Computed values

1. rhombohedral tin(II) telluride: PET-OMAD-S (machine-learned potential) elastic-constant Debye temperature TD 191.2 K; vs observed: SnTe (rock salt, Fm-3m): Debye temperature 150 K (300 K)
2. HfVCN (P-6m2): mBEEF (remark: doubtful: the average over energy may be far from the value at the Fermi level itself, and can even change the other way) near-Fermi-level density of states (DOS, window half-width ≈ 0.2 eV) 0.170 states/eV per atom
3. wurtzite zinc telluride, +1.2% shear strain between [11-20] and [0001]: MS0 energy difference ΔE with respect to the unstrained lattice -0.166 meV/atom, tangential stress 0.011 GPa
4. Ti8CO (Fm-3m): HSEsol bulk elastic modulus 175 GPa